DFT results

Sc at the Σ5 (210)[001] symmetric tilt grain boundary in fcc Rh, substituting for Rh, 1.24 solute atoms per nm² by PBEsol + Landauer transport (remark: the same calculation in r2SCAN missed its lab check on pure metals' clean boundaries; may not be converged) -> impurity-induced excess boundary resistance (resistance × area) 0.060 fΩ m², area-specific resistance 0.377 fΩ m², mean probability of electron backscattering at the interface 46.9 %, areal Landauer conductance 1.243 ×10¹⁵ S/m²
CH3CH2CH2CH3/Al3Ti(110) (Al-terminated) by rev-vdW-DF2 -> d_C–C of the adsorbed species 1.53 Å
Mo(110)-(2×1) with 0.5 ML of O in threefold hollow sites, C atom (bonded to H, 2 C and Hf; one of 10 alike) of intact adsorbed HfCp2Me2, θ = 0.89 nm⁻² by PBEsol ΔSCF on r²SCAN+rVV10 geometries (remark: not checked against measurements; at best metastable, as a reacted form is lower; the hole is probably overscreened in this small cell; a charge-transfer final state, so the main line may lie higher) -> core-level C 1s binding-energy shift (relative to C bonded to H, 2 C and Hf in gaseous HfCp2Me2, after adding the adsorbate-free surface's work function) 0.25 eV
TaIr (space group Pmma), crystal structure from r²SCAN, cell edges b, c, a in order of increasing length by r²SCAN + Boltzmann transport with a constant mean free path (remark: not checked against measurements) -> transverse Lorentz-force magnetoresistance Δρ/ρ (mean over three axes, B × MFP = 100 T nm) 2.2 %, transverse Lorentz-force magnetoresistance Δρ/ρ (mean over three axes, B × MFP = 1000 T nm) 40 %, orbital magnetoresistance with field parallel to current (average of three axes, B times mean free path = 100 T nm) 0.44 %, orbital magnetoresistance with field parallel to current (average of three axes, B times mean free path = 1000 T nm) 7.3 %
reaction HfF2Cl(g) + e⁻ → HfF2(g) + Cl⁻(g) by B2GP-PLYP-D3(BJ)//ωB97X-D3(BJ) (remark: not checked against measurements; the spin-orbit correction may lower a closed shell slightly too much) -> Eth (thermochemical, 0 K) 1.59 eV
monoclinic HfO2(010) between Mo(110) electrodes, Hf atom (bonded to 4 O at 2.02 to 2.12 Å and 2 Mo at 2.96 to 3.32 Å; 2.6 Å into the monoclinic HfO2(010) from the electrode's outer plane) in a stack by r2SCAN (remark: one small model of the interface) -> Bader charge on Hf in the ground state 2.19 e, screening charge (electrons gained) on the core-hole atom in bands within roughly 1 eV of EF 0.53
gas-phase protolysis MoH2Cp2 + N2H4 → MoH2(NH2NH)Cp + CpH by ωB97M-V//ωB97X-D3(BJ) -> κ_Eckart (highest TS, 100 °C) 2.7, κ_Eckart (highest TS, 200 °C) 1.9, κ_Eckart (highest TS, 300 °C) 1.5, κ_Eckart (highest TS, 400 °C) 1.4
adsorbed Rh 3-mer on O-modified Ru(0001) (2×2 adlayer, θ = 1/4, hcp threefold sites) by r²SCAN+rVV10 (remark: the slab's magnetism may be an artefact; this method missed its lab check; reactions weren't searched for, so a lower one may exist) -> ΔE (surface-bond-breaking vs lowest-energy intact configuration) -0.62 eV
the aqueous equilibrium [Bi(NH3)2(H2O)6]³⁺ + NH3 ⇌ [Bi(NH3)3(H2O)3]³⁺ + 3 H2O by ωB97M-V/SMD//B3LYP-D4 with no outer waters (remark: this method missed its lab check; the method's mean absolute error on like measurements is 8.1 log units) -> log10 of the stability constant at 25 °C 5.3, ΔrG⦵(25 °C) -30.4 kJ mol⁻¹
stepwise complex formation [PdCl3(H2O)]⁻ + Cl⁻ ⇌ [PdCl4]²⁻ + H2O in water by ωB97M-V/C-PCM//B3LYP-D4 with no outer waters (remark: the same calculation in ωB97M-V/SMD missed its lab check) -> log10 of the stability constant at 25 °C 3.9
Mo8P5 (space group Pm) by RPBE//rev-vdW-DF2 (remark: not checked against measurements) -> formation enthalpy at 298 K including harmonic vibrational contributions, with solid Mo and black phosphorus as reference states -0.491 eV per atom
CHC(O)O* on Ir(111) by optB88-vdW//rev-vdW-DF2 (remark: the same calculation in rev-vdW-DF2 missed its lab check) -> E_form (ref. CH4(g), H2O(g), H2(g)) 2.83 eV